perturbation theory (r²SCAN) gives Cs4NbInP4 [I222, No. 23] (temperature: 900, bands: hse06, carriers: holes, doping: 19) an electronic dielectric constant supplied to AMSET of 5.4.
perturbation theory (r²SCAN) gives ordered Hg0.5Zn0.5Ga2O4 [F-43m, No. 216] (temperature: 300, bands: hse06, carriers: electrons, doping: 19) an electronic dielectric constant supplied to AMSET of 4.3.
perturbation theory (r²SCAN) predicts that Zn2GeSiAs4 [I-4] (temperature: 300, bands: hse06, carriers: electrons, doping: 19) has an electronic dielectric constant supplied to AMSET of 12.1.
perturbation theory (r²SCAN) predicts that AuAlTe2 [Ibam, No. 72] (temperature: 900, bands: hse06, carriers: electrons, doping: 19) has an electronic dielectric constant supplied to AMSET of 8.3.